* Al(C2H5)(hfac) adsorbed on Al/Cu-terminated θ-CuAl2(101), hfac: hexafluoroacetylacetonate: rev-vdW-DF2 longest Al–O bond in the adsorbed species 1.89 angstrom, longest O–C bond in the adsorbed species 1.45 angstrom, longest C–F bond in the adsorbed species 1.36 angstrom